{"compound": "BeCdZn2Se4", "space_group": "R3m", "method": "MACE-MPA-0 (machine-learned potential)", "bulk modulus [GPa]": 56}
{"compound": "monoclinic Bi2Si2O7", "space_group": "C2/m", "method": "HSE", "calculated band gap [eV]": 3.49}